Calculated properties

When pyrochlore lead pyrotantalate (at 3 GPa) is calculated with r2SCAN meta-GGA, the CBM effective mass is 0.97 m_0.
When tetragonal BeO2Zn (space group I-42d) is calculated with DFT (PBEsol), the CBM effective mass is 0.36 m_0.
We ran WC on tetragonal HfO6Pb2Zr (space group P4/mmm) (remark: doubtful) and found that its CBM effective mass is 0.27 m_0.
When trigonal AlAsGa2P2 (space group P3m1) is calculated with r2SCAN meta-GGA, the CBM effective mass is 0.13 m_0.